Computed values

crystal; symmetry; functional; result
ordered Rb2Zn0.5Cd0.5Si0.5Sn0.5; Cm; r2SCANh; calculated minimum direct band gap 1.035 eV
AgGaOS; P21/c; evGW0@r2SCAN; "calculated minimum direct band gap 2.177 eV; median optical transition energy E_med 7.217 eV"